Calculated properties

(0001) face of beta-Si3N4 carrying 6.0 NH2 and 6.0 NH groups per square nanometer, etch step (*N)HfF3 + HF(g) → *NH + HfF4(g) (HF breaking the last Hf-N back bond; once the site has reacted with 2 HF; Hf in place of the reacting Si atom; the site also has a dative bond to *NH2), simulation box with 1.50 nm² in-plane area / r2SCAN+rVV10 / new N-H bond length in the product: 1.01 Å